Calculations on the reaction LaCp3 → C15H14La* + H* (by C-H scission, on the surface's metal atoms; LaCp3 = tris(cyclopentadienyl)lanthanum) at a full inhibitor layer of aniline (bound by aniline → C6H6N* + ½ H2; 4.5 per nm²) on bare TiN(100) (1.78 nm² cell, gas at 10 Pa) with transition-state theory on rev-vdW-DF2//r2SCAN+rVV10 (remark: not checked against measurements; assumes that the H is carried off; its electronic state is in doubt; other bonds change too; with estimated vibrations) yield a log10 of net reaction events per site per second at 150 °C, disregarding competing reactions of -28.8, a log10 of net reaction events per site per second at 250 °C, disregarding competing reactions of -23.5 and a log10 of net reaction events per site per second at 350 °C, disregarding competing reactions of -19.9.

With transition-state theory on r2SCAN+rVV10, we obtain for the reaction MoO2Cl2 → MoO2Cl* + Cl* at a full inhibitor layer of butanethiol (bound by BuSH + OH* → C4H9S* + H2O; 3.8 per nm²) on (-111) facet of monoclinic HfO<sub>2</sub> bearing 2.3 terminal and 2.3 bridging hydroxyl (OH) groups per square nanometer (in-plane cell area 1.31 nm², pressure of the gas 10 Pa) (remark: not checked against measurements; from a constrained structure, not a true saddle; in the adsorbed product the ligand only bridges to the surface; the product can fall back, so it assumes a further step that takes 1 s; the top may be a constrained point on the way into the layer; the top of the way in, as none of the reaction's own was located; with estimated vibrations) a log10 of net reaction events per site per second at 250 °C, disregarding competing reactions of -1.0, a log10 of net reaction events per site per second at 400 °C, disregarding competing reactions of -3.7 and a log10 of net reaction events per site per second at 550 °C, disregarding competing reactions of -5.4.

With transition-state theory on r2SCAN+rVV10, we obtain for the reaction [C4H9S]* + SiH(NMe2)3 → NMe2* + [C4H9S]SiH(NMe2)2 (SiH(NMe2)3 = tris(dimethylamino)silane) at a full inhibitor layer of butanethiol (bound by BuSH → C4H9S* + ½ H2; 6.1 per nm²), less one molecule per cell, on pristine W(110) (in-plane cell area 1.48 nm², pressure of the gas 10 Pa) (remark: not checked against measurements; from a constrained structure, not a true saddle; the final products' energy is unknown; the reference layer relaxed to a lower form; with estimated vibrations) a log10 of net reaction events per site per second at 150 °C, disregarding competing reactions of -51.0, a log10 of net reaction events per site per second at 250 °C, disregarding competing reactions of -42.1 and a log10 of net reaction events per site per second at 350 °C, disregarding competing reactions of -35.9.

With transition-state theory on optB88-vdW//r2SCAN+rVV10, we obtain for the reaction F* + MoOCl4 → Cl* + MoOFCl3 on amorphous SiO<sub>2</sub> bearing 4.1 fluorine atoms per square nanometer (in-plane cell area 1.45 nm², pressure of the gas 10 Pa) (remark: r2SCAN+rVV10 missed its lab check on sticking probabilities; a higher saddle may lie on the way; one patch of a glass that a learned potential made; the slab has a lower form) a log10 of net reaction events per site per second at 150 °C, disregarding competing reactions of -7.7, a log10 of net reaction events per site per second at 250 °C, disregarding competing reactions of -6.5, a log10 of net reaction events per site per second at 350 °C, disregarding competing reactions of -5.6 and a log10 of net reaction events per site per second at 450 °C, disregarding competing reactions of -4.9.

With transition-state theory on r2SCAN+rVV10, we obtain for the reaction MeSO3H → O3SMe* + H* (by O-H scission; MeSO3H = methanesulfonic acid) on pristine Ru(0001) (in-plane cell area 1.01 nm², pressure of the gas 10 Pa) (remark: this method missed its lab check on sticking probabilities; a lower, reacted state exists) a log10 of net reaction events per site per second at 150 °C, disregarding competing reactions of 4.4, a log10 of net reaction events per site per second at 250 °C, disregarding competing reactions of 4.4, a log10 of net reaction events per site per second at 350 °C, disregarding competing reactions of 4.3 and a log10 of net reaction events per site per second at 450 °C, disregarding competing reactions of 4.3.

With transition-state theory on r2SCAN+rVV10, we obtain for the reaction C3H4F3S* → C3H4F3* + S* at a full inhibitor layer of CF3C2H4SH (bound by CF3C2H4SH → C3H4SF3* + ½ H2; 5.9 per nm²) on pristine Mo(110) (in-plane cell area 1.54 nm²) (remark: this method missed its lab check on layers' densities and losses; the loss may only thin the layer; the product can fall back, so it assumes a further step that takes 1 s; the products may lie far above their lowest places; the top and products are at different molecules of the layer; with estimated vibrations) a log10 of net reaction events per site per second at 150 °C, disregarding competing reactions of 4.9, a log10 of net reaction events per site per second at 250 °C, disregarding competing reactions of 4.2, a log10 of net reaction events per site per second at 350 °C, disregarding competing reactions of 3.5 and a log10 of net reaction events per site per second at 450 °C, disregarding competing reactions of 3.0.

Calculations on the reaction AlMe2(OiPr) → AlMe(OiPr)* + Me* (AlMe2(OiPr) = isopropoxodimethylaluminium) at a full inhibitor layer of acetylacetone (enol) (bound by Hacac → C5H7O2* + ½ H2; 2.7 per nm²) on pristine Cu(111) (in-plane cell area 1.48 nm², pressure of the gas 10 Pa) with transition-state theory on rev-vdW-DF2//r2SCAN+rVV10 (remark: not checked against measurements; from a constrained structure, not a true saddle; the inhibitors move aside, over an unknown barrier; the product can fall back, so it assumes a further step that takes 1 s; the top may be a constrained point on the way into the layer; with estimated vibrations) yield a log10 of net reaction events per site per second at 150 °C, disregarding competing reactions of -2.9.

Calculations on the reaction O-H* + InMe3 → O-InMe2* + CH4 (InMe3 = trimethylindium) at a full inhibitor layer of aniline (bound by aniline + OH* → C6H6N* + H2O; 4.5 per nm²) on amorphous Al<sub>2</sub>O<sub>3</sub> film surface with an areal OH density of 7.2/nm² (in-plane cell area 1.11 nm², pressure of the gas 10 Pa) with transition-state theory on r2SCAN+rVV10 (remark: not checked against measurements; one patch of a glass that a learned potential made; the slab has a lower form; with estimated vibrations) yield a log10 of net reaction events per site per second at 150 °C, disregarding competing reactions of -14.1, a log10 of net reaction events per site per second at 250 °C, disregarding competing reactions of -12.1 and a log10 of net reaction events per site per second at 350 °C, disregarding competing reactions of -10.6.